Computed values

formula	space group	system	method	remark	result
AlInP2(100) (P-4m2) [zincblende (110)]/LaOF(100) (P4/nmm)	-	-	r2SCAN+rVV10	-	work of separation 1.96 J m⁻²; shortest interatomic distance across the interface 1.78 Å; interface dipole 2.81 eV
Ni3Se2(10-11) (R32)/V(100) (Im-3m)	-	-	r2SCAN+rVV10	-	work of separation 3.76 J m⁻²; shortest interatomic distance across the interface 2.44 Å; junction contact potential 0.809 eV
CaCu6Ge2	P4/mmm	(112) surface	r2SCAN	-	surface energy σ 1.2 J m⁻²
CaO2H2(0001) (P-3m1)/SrMg2Bi2(0001) (P-3m1) heterojunction	-	-	r2SCAN+rVV10 with HSE06 band edges	-	VBO (CaO2H2 relative to SrMg2Bi2) -4.99 eV; CBO (CaO2H2 relative to SrMg2Bi2) 0.587 eV
Ba3As2O8(01-12) (R-3m)/Bi2Al4O9(100) (Pbam) heterojunction, coincidence cell 2	-	-	r2SCAN+rVV10 with HSE06 band edges	-	VBO (Ba3As2O8 relative to Bi2Al4O9) -1.27 eV; CBO (Ba3As2O8 relative to Bi2Al4O9) 1.14 eV
MgCl2 on MoO3	-	-	r2SCAN+rVV10 with HSE06 band edges	this method failed a lab check: barrier for holes	VBO (MoO3 relative to MgCl2) -0.425 eV
PdGe(101) (Pnma)/Cu(110) (Fm-3m)	-	-	r2SCAN+rVV10	-	work of separation 2.85 J m⁻²; shortest interatomic distance across the interface 2.34 Å; junction contact potential 0.197 eV
Bi2Te3(0001) (R-3m)/KPrO2(10-14) (R-3m) heterojunction, coincidence cell 2	-	-	r2SCAN+rVV10 with HSE06 band edges	4f levels left out	VBO (Bi2Te3 relative to KPrO2) 0.531 eV; CBO (Bi2Te3 relative to KPrO2) -4.23 eV